DFT results

Q: What does SOGGA give for YPdGa (No. 62) (remark: doubtful: it includes the strain energy of another functional's geometry)?
A: The E$_{f}$ is -0.9 eV per atom.

Task: estimate the HSE06 result for Ga$_{2}$SiS (No. 122).
Answer: E$_{f}$ -0.3 eV per atom

Q: What does PET-OMat-S (machine-learned potential) give for LaIr$_{4}$Ge$_{6}$ (No. 121)?
A: The E$_{f}$ is -0.5 eV per atom.

Q: What does PBEsol give for Mg$_{5}$IrPd$_{4}$ (No. 123)?
A: The E$_{f}$ is -0.6 eV per atom.

Task: estimate the rMS-RPBEl result for LaPdGa (P-6m2).
Answer: E$_{f}$ -0.9 eV per atom

Q: What does HSE06 give for Rh4Cu (I4/m) (remark: doubtful: it includes the strain energy of another functional's geometry)?
A: The E$_{f}$ is 0.0 eV per atom.

In the lab, Cs2WBr6 (Fm-3m) shows a formation enthalpy of -1132 kJ/mol, or -1.304 eV/atom (single crystal, 298 K).
Task: estimate the r2SCAN+rVV10 result for cubic Cs₂WBr₆ (Fm-3m) (remark: doubtful: it includes the strain energy of another functional's geometry).
Answer: E$_{f}$ -1.4 eV per atom

Task: estimate the r2SCAN result for ordered BaSe$_{0.2}$S$_{0.6}$Te$_{0.2}$ (No. 8).
Answer: E$_{f}$ -2.3 eV per atom

Q: What does SevenNet-0 (machine-learned potential) give for tetragonal Sr₂AsBr (I4₁/amd, #141)?
A: The E$_{f}$ is -1.6 eV per atom.

Task: estimate the TM result for Ru$_{4}$Au$_{5}$ (No. 139) (remark: doubtful: it includes the strain energy of another functional's geometry).
Answer: E$_{f}$ 0.3 eV per atom

Task: estimate the PET-OMAD-S (machine-learned potential) result for ordered Hf$_{0.5}$Ti$_{0.5}$Ga$_{2}$Al$_{3}$ (No. 121).
Answer: E$_{f}$ -0.3 eV per atom

Task: estimate the LDA result for Ba4Se3Te (Pmmm).
Answer: E$_{f}$ -2.1 eV per atom

Task: estimate the r2SCAN+rVV10+SOC result for Pt$_{2}$SnSb$_{3}$ (No. 6).
Answer: E$_{f}$ -0.5 eV per atom

Task: estimate the SG4 result for Cu$_{4}$In$_{2}$SnBi (No. 25).
Answer: E$_{f}$ 0.0 eV per atom

Task: estimate the HSE06 result for Sc$_{3}$NiCu$_{2}$ (No. 65) (remark: doubtful: it includes the strain energy of another functional's geometry).
Answer: E$_{f}$ -0.4 eV per atom

Task: estimate the HSE06 result for Sc3Cd2InO8 (Cm) (remark: doubtful: it includes the strain energy of another functional's geometry).
Answer: E$_{f}$ -2.5 eV per atom